| Formula | Space group | Case | Method | Surface energy [J/m^2] |
|---|---|---|---|---|
| Y6Bi3TeSe2 | C2/m | (010) surface, 12.8 Å film | DFT (r2SCAN) | 0.98 |